Formula; Space group; System; Functional; Result
Be₂C₃Si₂; I4̄m2; carriers: electrons; PBEsol, with HSE06's band energies; "acoustic-phonon resistivity share ρac/ρ for electrons (nearest 5%) 15 %; conduction-band density-of-states mass from the HSE06 band structure 0.52 m₀"
anatase O₂Ti; I4₁/amd; -; PBEsol, with HSE06's band energies; "acoustic-phonon resistivity share ρac/ρ for electrons (nearest 5%) 5 %; electron momentum relaxation time 63 fs; μn from full matrix elements, maximum over axes 240 cm2/V·s; thermopower magnitude at an electron density of 10¹⁸ cm⁻³ from the same model 430 μV/K; conduction-band density-of-states mass from the HSE06 band structure 0.87 m₀; ρ_acoustic/ρ_total for holes, to the nearest 5% 5 %"